Q: What does r²SCAN give for Cu3AsS4 (P-43m)?
A: The plasma energy is 2.1 eV, the root mean square Fermi speed is 0.36 ×10⁶ m/s, the coupling weighted logarithmic mean phonon energy is 17 meV, the coupling weighted root mean square phonon energy is 22 meV, the lambda times mean square phonon energy is 120 meV² and the phonon energy below which half of lambda lies is 18 meV.

Q: What does r²SCAN give for LaPdCuGe2 (I-4m2)?
A: The plasma energy (a) is 4.8 eV and the plasma energy (c) is 6.4 eV.

Task: estimate the PBEsol + spin-orbit coupling result for HfCuGe (I4/mmm).
Answer: plasma energy 4.2 eV, root mean square Fermi speed 0.65 ×10⁶ m/s, coupling weighted logarithmic mean phonon energy 16 meV, coupling weighted root mean square phonon energy 19 meV, lambda times mean square phonon energy 63 meV² and phonon energy below which half of lambda lies 16 meV

Task: estimate the PBEsol + spin-orbit coupling result for WAl5 (P6322).
Answer: plasma energy (a) 4.1 eV and plasma energy (c) 3.4 eV

Task: estimate the PBEsol + spin-orbit coupling result for Hf5Ge3 (P63/mcm).
Answer: plasma energy (a) 2.4 eV and plasma energy (c) 3.6 eV

Q: What does r²SCAN give for LaRu3B2 (P6/mmm)?
A: The plasma energy (a) is 4.2 eV and the plasma energy (c) is 5.2 eV.

Task: estimate the r²SCAN result for Nb3Si2 (P4/mbm).
Answer: plasma energy 4.1 eV, root mean square Fermi speed 0.39 ×10⁶ m/s, states of both spins at Fermi level 0.66 per eV per atom, electron phonon coupling lambda 0.67, transport electron phonon coupling 0.66 and phonon energy below which half of the transport coupling lies 20 meV

Task: estimate the PBEsol + spin-orbit coupling result for BaPtIn2 (Cmcm).
Answer: plasma energy 3.6 eV, root mean square Fermi speed 0.57 ×10⁶ m/s, coupling weighted logarithmic mean phonon energy 8.7 meV, coupling weighted root mean square phonon energy 10 meV, lambda times mean square phonon energy 36 meV² and phonon energy below which half of lambda lies 8.9 meV

Task: estimate the r²SCAN result for Ti5Ru4Zn (P4/mmm).
Answer: plasma energy (a) 3.0 eV and plasma energy (c) 1.9 eV

Task: estimate the r²SCAN result for RhGa3 (Cmcm).
Answer: plasma energy 4.4 eV, root mean square Fermi speed 0.62 ×10⁶ m/s, coupling weighted logarithmic mean phonon energy 12 meV, coupling weighted root mean square phonon energy 15 meV, lambda times mean square phonon energy 130 meV² and phonon energy below which half of lambda lies 12 meV

Q: What does PBEsol give for NbSe3 (P21/m)?
A: The plasma energy is 1.7 eV, the root mean square Fermi speed is 0.37 ×10⁶ m/s, the states of both spins at Fermi level is 0.18 per eV per atom, the electron phonon coupling lambda is 0.46, the transport electron phonon coupling is 0.74 and the phonon energy below which half of the transport coupling lies is 11 meV.
In experiments on NbSe3 (P21/m), the plasma energy is 1.15 eV (along chain direction).

Task: estimate the r²SCAN result for Hf2TiN (Immm).
Answer: plasma energy (a) 4.7 eV, plasma energy (b) 2.9 eV and plasma energy (c) 3.2 eV